DFT results

Sr5Ga (P4/mmm)
functional: r²SCAN
minimum strontium–gallium bond distance d_min: 3.39 Å
nearest-neighbour spacing d(Sr–Sr): 3.74 Å

Hf4CuAlN2 (P-6m2)
functional: r²SCAN
minimum hafnium–nitrogen bond distance d_min: 2.23 Å
minimum hafnium–copper bond distance d_min: 2.78 Å
minimum hafnium–aluminum bond distance d_min: 2.93 Å

monoclinic Hf₂ON₂ (Cc, no. 9)
functional: r²SCAN
minimum hafnium–nitrogen bond distance d_min: 2.02 Å
minimum hafnium–oxygen bond distance d_min: 2.06 Å

cubic TiCu₂Au (Fm-3m, no. 225)
functional: r²SCAN
minimum copper–gold bond distance d_min: 2.62 Å
minimum titanium–copper bond distance d_min: 2.62 Å

CmHI2 (R3m)
functional: r²SCAN+rVV10
Cm–H nearest-neighbor distance: 2.34 Å
Cm–I nearest-neighbor distance: 3.17 Å

orthorhombic Fr₄AuBr₃ (Cmmm, no. 65)
functional: r²SCAN+rVV10
minimum francium–gold bond distance d_min: 3.64 Å
minimum francium–bromine bond distance d_min: 3.67 Å

monoclinic La₆RuAu₂ (P2₁/c, no. 14)
functional: r²SCAN
minimum lanthanum–ruthenium bond distance d_min: 2.76 Å
minimum lanthanum–gold bond distance d_min: 3.08 Å

tetragonal Ra₂CdGe₂O₇ (P-42₁m, no. 113)
functional: r²SCAN
minimum germanium–oxygen bond distance d_min: 1.72 Å
minimum cadmium–oxygen bond distance d_min: 2.18 Å
minimum radium–oxygen bond distance d_min: 2.80 Å

triclinic BaYMnSe₄ (P-1, no. 2)
functional: r²SCAN+rVV10
minimum manganese–selenium bond distance d_min: 2.42 Å
minimum yttrium–selenium bond distance d_min: 2.89 Å
minimum barium–selenium bond distance d_min: 3.19 Å

BaAg2 (I41/amd)
functional: r²SCAN
nearest-neighbour spacing d(Ag–Ag): 2.75 Å
minimum barium–silver bond distance d_min: 3.54 Å

monoclinic C₂₈H₁₈Br₄CoF₂N₂O₂ (C2, no. 5)
functional: r²SCAN+rVV10
minimum cobalt–oxygen bond distance d_min: 1.93 Å

orthorhombic Eu₂PdH₄ (Pnma, no. 62)
functional: r²SCAN
minimum palladium–hydrogen bond distance d_min: 1.75 Å
minimum europium–hydrogen bond distance d_min: 2.46 Å

tetragonal Ba₅Fe₃F₁₉ (I4/m, no. 87)
functional: r²SCAN+U
minimum iron–fluorine bond distance d_min: 1.92 Å
nearest-neighbour spacing d(F–F): 2.47 Å
minimum barium–fluorine bond distance d_min: 2.49 Å

AgHg2I (R3m)
functional: r²SCAN+rVV10
minimum silver–mercury bond distance d_min: 2.82 Å
minimum silver–iodine bond distance d_min: 2.83 Å

tetragonal Sc₂Au₂In (P4/mbm, no. 127)
functional: r²SCAN
minimum scandium–gold bond distance d_min: 2.80 Å
minimum gold–indium bond distance d_min: 3.00 Å

orthorhombic LaPd₂Ag (Pmmn, no. 59)
functional: r²SCAN
minimum palladium–silver bond distance d_min: 2.78 Å
minimum lanthanum–palladium bond distance d_min: 3.07 Å

CaPtCu (Imma)
functional: r²SCAN
nearest-neighbour spacing d(Cu–Cu): 2.54 Å
minimum platinum–copper bond distance d_min: 2.64 Å
minimum calcium–platinum bond distance d_min: 3.04 Å

trigonal Cs₂PuF₆ (P-3m1, no. 164)
functional: r²SCAN+U
minimum plutonium–fluorine bond distance d_min: 2.16 Å
minimum cesium–fluorine bond distance d_min: 3.06 Å

monoclinic Cs₂Ge₂S₅ (C2/c, no. 15)
functional: r²SCAN+rVV10
minimum germanium–sulfur bond distance d_min: 2.12 Å
minimum cesium–sulfur bond distance d_min: 3.41 Å

orthorhombic Y₃Fe (Cmcm, no. 63)
functional: r²SCAN
minimum yttrium–iron bond distance d_min: 2.87 Å

monoclinic CuSc₆Se₃S₂ (C2/m, no. 12)
functional: r²SCAN
minimum copper–scandium bond distance d_min: 2.56 Å
minimum scandium–sulfur bond distance d_min: 2.63 Å
minimum scandium–selenium bond distance d_min: 2.73 Å

cubic Ra₂FePuO₆ (Fm-3m, no. 225)
functional: r²SCAN+U
minimum iron–oxygen bond distance d_min: 2.06 Å
minimum plutonium–oxygen bond distance d_min: 2.15 Å
minimum radium–oxygen bond distance d_min: 2.98 Å

orthorhombic Ba₃Ag₃Zn₈ (Immm, no. 71)
functional: r²SCAN
nearest-neighbour spacing d(Zn–Zn): 2.53 Å
minimum silver–zinc bond distance d_min: 2.60 Å
minimum barium–silver bond distance d_min: 3.31 Å
minimum barium–zinc bond distance d_min: 3.43 Å

RbCuF3 (P4/mbm)
functional: r²SCAN
minimum copper–fluorine bond distance d_min: 1.88 Å
minimum rubidium–fluorine bond distance d_min: 2.90 Å

tetragonal LaMg₄Ag₂ (P4₂/mnm, no. 136)
functional: r²SCAN
minimum magnesium–silver bond distance d_min: 2.76 Å
minimum lanthanum–silver bond distance d_min: 3.27 Å

tetragonal Sr₂IrAgC (P4/mmm, no. 123)
functional: r²SCAN
minimum iridium–carbon bond distance d_min: 1.92 Å
minimum strontium–carbon bond distance d_min: 2.76 Å
minimum strontium–silver bond distance d_min: 3.36 Å

orthorhombic AuZrTe₂ (Amm2, no. 38)
functional: r²SCAN+rVV10
minimum gold–tellurium bond distance d_min: 2.85 Å
minimum gold–zirconium bond distance d_min: 2.89 Å

tetragonal Mn₅Pd₁₅B (P4/mmm, no. 123)
functional: r²SCAN
minimum palladium–boron bond distance d_min: 2.02 Å
minimum manganese–palladium bond distance d_min: 2.72 Å
nearest-neighbour spacing d(Pd–Pd): 2.74 Å

trigonal KCaPuCl₆ (P-31c, no. 163)
functional: r²SCAN+U
minimum calcium–chlorine bond distance d_min: 2.74 Å
minimum plutonium–chlorine bond distance d_min: 2.74 Å
minimum potassium–chlorine bond distance d_min: 3.17 Å

Gd2MnCrO6 (P21/c)
functional: r²SCAN+U
minimum manganese–oxygen bond distance d_min: 1.90 Å
minimum chromium–oxygen bond distance d_min: 1.97 Å
minimum gadolinium–oxygen bond distance d_min: 2.29 Å

tetragonal Sc₂FePd₉ (P4/mmm, no. 123)
functional: r²SCAN
minimum iron–palladium bond distance d_min: 2.72 Å
nearest-neighbour spacing d(Pd–Pd): 2.72 Å
minimum scandium–palladium bond distance d_min: 2.78 Å

monoclinic Na₂CuNiF₆ (P2₁/c, no. 14)
functional: r²SCAN+U
minimum copper–fluorine bond distance d_min: 1.92 Å
minimum nickel–fluorine bond distance d_min: 1.96 Å
minimum sodium–fluorine bond distance d_min: 2.23 Å